FeAs4 (space group C2221), Ge on As's site, site 8c at 0.22 0.48 0.7; r2SCAN with HSE06 band edges; ε(0/−) − E_v 0.02 eV; E_c − ε(0/−) 1.48 eV
h-BN (space group P63/mmc), Mg on B's site next to a vacancy of B; PBE0 (remark: Mg_B–v_B(-3) may not be converged; Mg_B–v_B(-4) may not be converged; Mg_B–v_B can rearrange into a lower defect); ε(3−/4−) − E_v 5.68 eV
BaHgSe2 (space group Pmc2_1), Ba-on-Hg antisite defect, site multiplicity 2, Wyckoff letter b, coordinates 0.5, 0.14, 0.51; DD-RSH-CAM; ε(2+/+) − E_v 0.10 eV; E_c − ε(2+/+) 1.80 eV; ε(+/0) − E_v 0.33 eV; E_c − ε(+/0) 1.57 eV
diamond (C), substitutional S dopant neighboring a native C interstitial; r2SCAN meta-GGA; ε(2+/+) − E_v -0.06 eV
Be2Sn2As3P (space group C2), Sb on Sn's site; HSE06 hybrid DFT; ε(+/0) − E_v 1.09 eV; E_c − ε(+/0) 0.27 eV
TlCd(NO2)3 (space group R3), substitutional Tb on the Cd site; r2SCAN with HSE06 band edges (remark: further charges may be stable; 4f levels left out); ε(+/0) − E_v 2.46 eV; E_c − ε(+/0) 1.40 eV
zinc-blende ZnSe (space group F-43m), vacancy of Se next to a vacancy of Zn; HSE06 hybrid DFT; ε(+/0) − E_v 0.08 eV; E_c − ε(+/0) 2.34 eV; ε(0/2−) − E_v 2.02 eV; E_c − ε(0/2−) 0.40 eV
IrP2 (space group P2_1/c), H at an interstitial site; r2SCAN with HSE06 band edges (remark: further charges may be stable); ε(+/−) − E_v 1.06 eV; E_c − ε(+/−) 0.10 eV
Al4SnO7 (space group Pmn2_1), native O interstitial; r2SCAN with HSE06 band edges; ε(0/2−) − E_v 2.27 eV; E_c − ε(0/2−) 2.40 eV
schafarzikite-type MgSb2O4, Sb-on-Mg antisite defect; r2SCAN with HSE06 band edges; ε(3+/+) − E_v 1.79 eV; E_c − ε(3+/+) 1.63 eV; ε(+/−) − E_v 2.85 eV; E_c − ε(+/−) 0.57 eV
cristobalite-like GeSe2 (space group I-42d), O on Se's site; r2SCAN+rVV10 with HSE06 band edges; ε(0/2−) − E_v 2.11 eV; E_c − ε(0/2−) 0.26 eV
TiS2 (space group R-3m), S vacancy defect; DD-RSH-CAM (remark: further charges may be stable); ε(2+/+) − E_v 0.72 eV; E_c − ε(2+/+) 0.02 eV; ε(+/0) − E_v 0.74 eV; E_c − ε(+/0) 0.00 eV
Sr2YSbO6 (space group P2_1/c), Sb vacancy defect; DD-RSH-CAM (remark: further charges may be stable); ε(−/5−) − E_v 3.68 eV; E_c − ε(−/5−) 3.65 eV
CaAl2O4 (space group P2_1/m), substitutional Si on the Al site, 2e site (0.84, 0.25, 0.89); DD-RSH-CAM (remark: further charges may be stable); ε(+/0) − E_v 7.93 eV; E_c − ε(+/0) 0.84 eV; ε(0/−) − E_v 8.16 eV; E_c − ε(0/−) 0.61 eV
rock-salt ScN (space group Fm-3m), interstitial H; HSE06 hybrid DFT; ε(+/0) − E_v 0.92 eV; E_c − ε(+/0) 0.00 eV
ZnSc2S4 (space group Fd-3m), Zn vacancy defect; HSE06 hybrid DFT; ε(2+/2−) − E_v 0.50 eV; E_c − ε(2+/2−) 1.07 eV